Calculated properties

Rh2Cu3 [R-3m]; r²SCAN+rVV10, with independent particles; film's extinction coefficient k at 193 nm: 1.83; film's refractive index n at 193 nm: 1.03; thickness for an optical density of 3 at 193 nm: 62 nm
ZnIn2SnSb4 [I-42m]; r²SCAN+rVV10 with the gap of HSE06, with independent particles; film's extinction coefficient k at 193 nm: 2.29; film's refractive index n at 193 nm: 0.89
GdPd2O4 [I41/a]; r²SCAN, with independent particles; film's extinction coefficient k at 193 nm: 1.06; film's refractive index n at 193 nm: 1.92; thickness for an optical density of 3 at 193 nm: 100 nm
RbAgHfTe3 [P21/m]; r²SCAN with the gap of HSE06, with independent particles; film's extinction coefficient k at 193 nm: 1.81; film's refractive index n at 193 nm: 1.90